Task: estimate the GGA-PBE result for LaMg2Ni in Cmcm.
Answer: ρ_calc 4.54 g/cm^3, decomposition energy (negative if stable) -27 meV atom⁻¹, atomisation energy per atom 3.24 eV/atom and total density of states (TDOS) at E_F 0.65 per eV per atom